When Ge1 Ni1 Th1 (space group P6_3/mmc) is calculated with r²SCAN, the density is 10.05 g/cm³, the energy above competing phases is -57 meV/atom, the cohesive energy is 5.63 eV/atom and the states at Fermi level is 0.41 per eV per atom. When Tl2Sr2TiNb2O10 (space group Fmm2) is calculated with r²SCAN, the density is 6.67 g/cm³ and the cohesive energy is 5.96 eV/atom. When Mg5 S1 Se3 Te1 (space group R3m) is calculated with r2SCAN+rVV10, the density is 4.13 g/cm³, the energy above competing phases is 43 meV/atom and the cohesive energy is 3.66 eV/atom. When Bi1 Ge1 Ni3 (space group P-6m2) is calculated with r2SCAN+rVV10, the density is 10.47 g/cm³, the cohesive energy is 4.36 eV/atom and the states at Fermi level is 0.46 per eV per atom. We ran r²SCAN on Ag2CuAsO4 (space group P1) and found that its density is 6.44 g/cm³, its energy above competing phases is 70 meV/atom and its cohesive energy is 3.72 eV/atom. When B4 Ga18 Gd1 N24 Y1 (space group P1) is calculated with r²SCAN, the density is 6.05 g/cm³, the energy above competing phases is 225 meV/atom and the cohesive energy is 4.80 eV/atom. When Fe7Ni16B6 (space group I4/mmm) is calculated with r²SCAN, the density is 8.11 g/cm³, the energy above competing phases is 15 meV/atom, the cohesive energy is 5.18 eV/atom and the states at Fermi level is 0.65 per eV per atom. When half-Heusler LiCdP (space group F-43m) is calculated with r2SCAN+rVV10, the density is 4.47 g/cm³, the energy above competing phases is -84 meV/atom and the cohesive energy is 2.72 eV/atom. We ran r2SCAN+rVV10 on P1 S1 Tm1 (space group Pnma) and found that its density is 6.83 g/cm³ and its energy above competing phases is -64 meV/atom. When Hg2Sb2O7 (space group Fd-3m) is calculated with SCAN, the density is 8.95 g/cm³. When Ra4CuAsS3 (space group P63/mmc) is calculated with r²SCAN, the density is 6.37 g/cm³, the energy above competing phases is 17 meV/atom and the cohesive energy is 4.14 eV/atom. We ran r²SCAN on Ag3 Au1 O24 Ru2 S6 (space group P-1) and found that its density is 4.57 g/cm³, its cohesive energy is 4.16 eV/atom and its states at Fermi level is 0.13 per eV per atom.